DFT results

CuCr4GeS8 in F-43m
functional: r²SCAN + spin-orbit coupling
μ_orb of Cu (spins ∥ a): 0.007 μB
μ_orb of Cr (spins ∥ a): -0.019 μB

Sc2SbSe in R-3m
functional: r²SCAN
remark: metallic, and in good metals electrons carry most of the heat
κe (Wiedemann–Franz, 300 K): 23 W/mK
B/G: 1.61
longitudinal elastic wave velocity (vl): 5.14 km/s
speed of sound (transverse waves): 3.00 km/s
vm: 3.32 km/s
Debye temp.: 349 K
minimum lattice contribution to the thermal conductivity: 0.77 W/mK

V8CN2 in C2/m
functional: r²SCAN
real permittivity ε′ at 633 nm: 4.1
imaginary part of the relative permittivity at 633 nm: 26

LaNi3Ga4 in P4/mmm
functional: r²SCAN
resistivity × MFP, worst axis: 19.9 ×10⁻¹⁶ Ω m²

RbCO2N5 in Cc
functional: HSE06
calculated smallest direct gap: 4.27 eV
calculated fundamental gap including spin–orbit effects: 4.27 eV

K2Co(H2P2O7)2·2H2O in P-1
functional: r²SCAN+U
EFG tensor eigenvalue Vzz for K: -1.89 ×10²¹ V/m²
electric field gradient asymmetry η at the potassium nucleus: 0.43
K quadrupolar coupling constant CQ (absolute value): 2.75 MHz
frequency of the uppermost K NQR line: 1.42 MHz
EFG tensor eigenvalue Vzz for Co: 9.57 ×10²¹ V/m²
electric field gradient asymmetry η at the cobalt nucleus: 0.59

Zr6Tl2H in Fm-3m
functional: r²SCAN
wavelength of the reflectance dip: 390 nm
minimum reflectance of the dip: 42 %

La6ZnIn2 in P-62m
functional: r²SCAN
logarithmic volume derivative of the magnetic moment: 1.86
bulk modulus under hydrostatic loading: 34.5 GPa